According to ωB97X-D3(BJ), the reactant complex of the gas-phase ligand exchange Ni(acac)2 + Al(CH3)3 → Ni(acac)(CH3) + Al(acac)(CH3)2 (triplet; acac: acetylacetonate) has a r(Ni–O) of the scissile bond of 2.00 Å, a MBO(Ni–O) for the bond broken during the reaction of 0.69, a r(Al–C) of the scissile bond of 2.01 Å, a MBO(Al–C) for the bond broken during the reaction of 0.90, a r(Ni–C) for the bond made in the reaction of 2.54 Å and a MBO of the Ni–C bond that forms in the reaction of 0.21.